First-principles data

HSE06 hybrid DFT run on CuCsO₂ (Cmcm, #63) finished: calculated smallest direct band-gap energy Eg,dir = 3.29 eV, calculated band gap with SOC = 3.02 eV